DFT results

Calculations on the reaction butanal → C4H8O(H)* (in which the surface's Si-H bond parts, with what it took from the surface in brackets) on silicon (100) surface, 2×1 dimer reconstruction, with one hydrogen atom on each dimer atom (1.18 nm² of surface per supercell) with rev-vdW-DF2//r2SCAN+rVV10 (remark: r2SCAN+rVV10 missed its lab check on barriers) yield an energy barrier with respect to the adsorbed state of 1.14 eV and a transition-state energy relative to the separated reactants of 0.81 eV.